DFT results

| compound | symmetry | system | theory | enthalpy of solution of Mg substituting for C [eV] | C-site substitutional solution enthalpy of Mg at solute saturation [eV] | change in supercell volume on replacing one carbon atom with magnesium [Å^3] |
|---|---|---|---|---|---|---|
| NbHf2C2 | C2/c, no. 15 | Mg in dilute solid solution | DFT (r2SCAN) | 5.60 | 5.60 | 11.9 |